Calculated properties

When the O_i-Al_Y complex in cubic Y2O3 [Ia-3] (lowest-energy configuration for each charge state) is calculated with DD-r2SCAN (remark: not checked against measurements), the relaxation volume for q = -2, EF at the VBM is 6.2 Å^3, the charge-state -2 relaxation volume, Fermi level pinned to the conduction band edge is -3.1 Å^3, the lowest (most negative or least positive) strain derivative of the formation energy among defect orientations, (001) biaxial tension, charge state -2, Fermi level at the valence band maximum is -86 meV/%, the maximum dE_f/dε over defect orientations for biaxial tensile strain in the (001) plane, q = -2, EF at the VBM is -42 meV/%, the rate of change of the formation energy with uniaxial-stress tensile strain along [110], q = -2, Fermi energy at the valence band edge, lowest value over orientations is -95 meV/% and the maximum strain derivative of the defect formation energy over orientations, uniaxial tension along [110], charge state -2, Fermi level at the VBM is 49 meV/%.
When the Si_C-Si_C complex in 4H-SiC (lowest-energy configuration for each charge state) is calculated with r²SCAN (remark: not checked against measurements), the relaxation volume for q = +1, EF at the VBM is 29.4 Å^3, the charge-state +1 relaxation volume, Fermi level pinned to the conduction band edge is 29.8 Å^3, the dE_f/dε_∥ ((001) biaxial strain, tension positive, charge state +1, EF = E_VBM) is -696 meV/%, the rate of change of the formation energy with uniaxial-stress tensile strain along [100], q = +1, Fermi energy at the valence band edge, lowest value over orientations is -339 meV/% and the maximum strain derivative of the defect formation energy over orientations, uniaxial tension along [100], charge state +1, Fermi level at the VBM is -158 meV/%.
When Al on Si's site next to interstitial Cu in alpha-quartz SiO2 [P3221] (in its lowest form at each charge) is calculated with DD-r2SCAN (remark: not checked against measurements), the Ω_rel at q = 0 is 20.9 Å^3, the biaxial strain coefficient of the formation energy, (001) plane, tensile strain positive, charge state q = 0 is -103 meV/%, the strain sensitivity of the defect formation energy under [100] uniaxial tensile stress, signed minimum over orientations (q = 0) is -55 meV/% and the rate of change of the formation energy with uniaxial-stress tensile strain along [100], q = 0, highest value over orientations is -31 meV/%.
We ran DD-r2SCAN on S on N's site next to interstitial H in wurtzite GaN [P63mc] (in its lowest form at each charge) (remark: not checked against measurements) and found that its Ω_rel at q = 0 is 16.0 Å^3, its biaxial strain coefficient of the formation energy, (001) plane, tensile strain positive, charge state q = 0 is -288 meV/%, its strain sensitivity of the defect formation energy under [100] uniaxial tensile stress, signed minimum over orientations (q = 0) is -99 meV/% and its rate of change of the formation energy with uniaxial-stress tensile strain along [100], q = 0, highest value over orientations is -94 meV/%.
We ran r²SCAN on the bound S–vacancy pair, with the vacancy on the Ni site, in Ni2 Si1 [Pnma] (energetically most favorable Ni site, S adjacent to 8 Ni, one Si atom leaving its site to form the antisite Si_Ni) (remark: rough, from a coarse k-mesh) and found that its relaxation volume is 5.0 Å^3.
We ran DD-r2SCAN on the Sc_Zr-Nb_Zr complex in monoclinic ZrO2 (lowest-energy configuration for each charge state) (remark: not checked against measurements) and found that its relaxation volume for q = -1, EF at the VBM is -0.9 Å^3 and its charge-state -1 relaxation volume, Fermi level pinned to the conduction band edge is -1.2 Å^3.
When Zn_i in cubic BAs (at the global minimum of its migration energy profile) is calculated with HSE (remark: not checked against measurements), the relaxation volume for q = +2, EF at the VBM is 16.3 Å^3 and the charge-state +2 relaxation volume, Fermi level pinned to the conduction band edge is 14.2 Å^3.
We ran DD-r2SCAN on the C_B-Be_B complex in B1 N1 [F-43m] (lowest-energy configuration for each charge state) (remark: the pair may not be bound; not checked against measurements) and found that its relaxation volume for q = -2, EF at the VBM is 6.6 Å^3, its charge-state -2 relaxation volume, Fermi level pinned to the conduction band edge is 5.4 Å^3, its lowest (most negative or least positive) strain derivative of the formation energy among defect orientations, (001) biaxial tension, charge state -2, Fermi level at the valence band maximum is -307 meV/%, its maximum dE_f/dε over defect orientations for biaxial tensile strain in the (001) plane, q = -2, EF at the VBM is -204 meV/%, its rate of change of the formation energy with uniaxial-stress tensile strain along [110], q = -2, Fermi energy at the valence band edge, lowest value over orientations is -204 meV/% and its maximum strain derivative of the defect formation energy over orientations, uniaxial tension along [110], charge state -2, Fermi level at the VBM is -24 meV/%.
When Ag on Ga's site in zinc-blende GaP [F-43m] (in its lowest form at each charge) is calculated with HSE (remark: not checked against measurements), the relaxation volume for q = -2, EF at the VBM is 5.3 Å^3, the charge-state -2 relaxation volume, Fermi level pinned to the conduction band edge is 11.7 Å^3, the dE_f/dε_∥ ((001) biaxial strain, tension positive, charge state -2, EF = E_VBM) is -33 meV/% and the formation energy change per unit tensile strain under [110] uniaxial stress, q = -2, EF at the valence band maximum is -16 meV/%.
We ran HSE on the Zr_Al-O_N complex in Al1 N1 (lowest-energy configuration for each charge state) (remark: the spin is unsure; not checked against measurements) and found that its Ω_rel at q = 0 is 8.9 Å^3, its biaxial strain coefficient of the formation energy, (001) plane, tensile strain positive, charge state q = 0 is -260 meV/%, its strain sensitivity of the defect formation energy under [100] uniaxial tensile stress, signed minimum over orientations (q = 0) is -111 meV/% and its rate of change of the formation energy with uniaxial-stress tensile strain along [100], q = 0, highest value over orientations is -54 meV/%.
We ran HSE on Al on C's site next to Sn on C's site in C [Fd-3m] (in its lowest form at each charge) and found that its relaxation volume for q = +1, EF at the VBM is 22.0 Å^3, its charge-state +1 relaxation volume, Fermi level pinned to the conduction band edge is 22.9 Å^3, its dE_f/dε_∥ ((001) biaxial strain, tension positive, charge state +1, EF = E_VBM) is -1139 meV/%, its rate of change of the formation energy with uniaxial-stress tensile strain along [110], q = +1, Fermi energy at the valence band edge, lowest value over orientations is -711 meV/% and its maximum strain derivative of the defect formation energy over orientations, uniaxial tension along [110], charge state +1, Fermi level at the VBM is -416 meV/%.
When the Bi_Si-Au_Si complex in Si (lowest-energy configuration for each charge state) is calculated with r²SCAN (remark: the spin is unsure), the Ω_rel at q = 0 is 18.6 Å^3, the min. slope of formation energy vs. (001) biaxial tensile strain across orientational variants of the defect, charge 0 is -241 meV/%, the largest (most positive or least negative) strain derivative of the formation energy among defect orientations, (001) biaxial tension, q = 0 is -92 meV/%, the strain sensitivity of the defect formation energy under [110] uniaxial tensile stress, signed minimum over orientations (q = 0) is -145 meV/% and the rate of change of the formation energy with uniaxial-stress tensile strain along [110], q = 0, highest value over orientations is 1 meV/%.
We ran DD-r2SCAN on Ti_Al in Al1 As1 (lowest-energy configuration for each charge state) (remark: not checked against measurements) and found that its Ω_rel at q = 0 is 5.9 Å^3, its min. slope of formation energy vs. (001) biaxial tensile strain across orientational variants of the defect, charge 0 is -40 meV/%, its largest (most positive or least negative) strain derivative of the formation energy among defect orientations, (001) biaxial tension, q = 0 is -11 meV/%, its strain sensitivity of the defect formation energy under [110] uniaxial tensile stress, signed minimum over orientations (q = 0) is -20 meV/% and its rate of change of the formation energy with uniaxial-stress tensile strain along [110], q = 0, highest value over orientations is -5 meV/%.
When C on O's site next to La on Hf's site in HfZrO4 [Pc] (an ordered alloy, in its lowest form at each charge) is calculated with r²SCAN (remark: not checked against measurements), the relaxation volume for q = -1, EF at the VBM is 17.2 Å^3, the charge-state -1 relaxation volume, Fermi level pinned to the conduction band edge is 15.2 Å^3, the dE_f/dε_∥ ((001) biaxial strain, tension positive, charge state -1, EF = E_VBM) is -205 meV/% and the formation energy change per unit tensile strain under [100] uniaxial stress, q = -1, EF at the valence band maximum is -86 meV/%.
When Mo_Nb in Nb is calculated with r²SCAN (remark: the same calculation in PBEsol missed its lab check), the relaxation volume is -2.8 Å^3, the strain derivative of the formation energy under tensile biaxial strain in the (110) plane is 14 meV/% and the strain derivative of the defect formation energy under uniaxial tension along [100] is 9 meV/%.
When the Mg_Hf-La_Hf complex in Hf1 O2 [Pca21] (lowest-energy configuration for each charge state) is calculated with HSE (remark: not checked against measurements), the Ω_rel at q = 0 is 13.0 Å^3.